We ran r2SCAN+rVV10 on monolayer α-In2Se3 (ε_biaxial = +1%, optimised from a polar initial guess, 4-coordinated metal side down and 6-coordinated side up) (remark: not checked against measurements) and found that its minimum bond length d(In–Se) for In in 4-fold coordination is 2.51 Å, its max d(In-Se) for CN(In) = 4 is 2.65 Å, its minimum bond length d(In–Se) for In in 6-fold coordination is 2.68 Å and its max d(In-Se) for CN(In) = 6 is 2.89 Å.
We ran LAK on r2SCAN geometries on a Ga atom (neighbours O at 1.76, 1.86, 1.90 and 2.13 Å; nearest metal Zn at 2.76 Å; 2.57 Å from the defect) at an O vacancy (charge +2; the missing O was bonded to 1 In and 2 Ga; nearest metals In at 2.1 Å, Ga at 2.6 Å, Ga at 2.6 Å, In at 3.3 Å and Zn at 3.4 Å) in low-density amorphous structure of InGaZnO4 at 5.53 grams per cubic centimetre (remark: such values missed their lab check; a learned potential made the glass) and found that its nuclear quadrupole coupling constant C_Q of ⁷¹Ga is 42.8 MHz and its asymmetry parameter η of the electric field gradient tensor is 0.73.
When the C49-TiSi2(021) slab (bulk axes a < c < b) with a layer of H adatoms on its Si-terminated surface (slab area 1.36 × 10⁻¹⁴ cm² per cell) is calculated with rev-vdW-DF2 (remark: not checked against measurements), the E_f per adsorbate at 0.7 nm⁻² (average, referenced to H2(g)) is -0.41 eV, the E_f per adsorbate at 2.2 nm⁻² (average, referenced to H2(g)) is -0.39 eV, the E_f per adsorbate at 3.7 nm⁻² (average, referenced to H2(g)) is -0.36 eV, the E_f per adsorbate at 11.1 nm⁻² (average, referenced to H2(g)) is -0.22 eV, the E_f per adsorbate at 13.3 nm⁻² (average, referenced to H2(g)) is -0.21 eV and the E_f per adsorbate at 14.7 nm⁻² (average, referenced to H2(g)) is -0.20 eV.
When the etch step (*N)2(*NH)Hf(NH2) + HF(g) + H2O(g) → (*N)2(*NH)HfF + H2O(g) + NH3(g) (HF replacing NH2, with H2O as the proton's relay; Hf in place of the reacting Si atom; the site also has a dative bond to *NH) on (0001) face of beta-Si3N4 carrying 6.0 NH2 and 6.0 NH groups per square nanometer (simulation box with 1.50 nm² in-plane area) is calculated with rev-vdW-DF2//r2SCAN+rVV10 (remark: not checked against measurements; a lower adsorbed state, with the proton already passed, may exist), the pre-reaction coadsorption energy of the two molecules (negative values indicate binding) is -1.22 eV.